With PW91, we obtain for InTi2C MAX phase (at 6 GPa) an average DOS within approximately ±0.2 eV of the Fermi level of 0.316 states/eV per atom.
With PBE, we obtain for hexagonal ReMoTe4 (P-6m2) an average DOS within approximately ±0.2 eV of the Fermi level of 0.522 states/eV per atom, a spin polarization near the Fermi level of 35.11 % and a largest on-site spin moment of 0.540 μB.
With PBE+SOC, we obtain for β-titanium an average DOS within approximately ±0.2 eV of the Fermi level of 2.320 states/eV per atom and a mean carrier speed at the Fermi energy of 2.932 10⁵ m/s.
Calculations on tetragonal PbSnBa2O6 (P4/mmm) (-1% biaxial strain in the (100) plane) with PBE (remark: doubtful) yield an average DOS within approximately ±0.2 eV of the Fermi level of 0.036 states/eV per atom.
Calculations on Ti2Nb2MoC5 (R-3m) with LDA yield an average DOS within approximately ±0.2 eV of the Fermi level of 0.325 states/eV per atom.
With optB88-vdW, we obtain for hexagonal MoNbSe2Te2 (P-6m2) (+2% biaxial strain in the (0001) plane) an average DOS within approximately ±0.2 eV of the Fermi level of 0.657 states/eV per atom, a strain energy per atom of 9.215 meV atom⁻¹ and an average of the two in-plane principal stresses (tension taken as positive) of 2.853 GPa.
With LDA, we obtain for orthorhombic Cu5IrWTi3 (Amm2) (at 8 GPa) an average DOS within approximately ±0.2 eV of the Fermi level of 0.636 states/eV per atom.
Calculations on Ni2PAs (P-6m2) (+3% biaxial strain in the (0001) plane) with PBEsol yield an average DOS within approximately ±0.2 eV of the Fermi level of 0.588 states/eV per atom, a strain energy per atom of 19.25 meV atom⁻¹ and an average of the two in-plane principal stresses (tension taken as positive) of 7.674 GPa.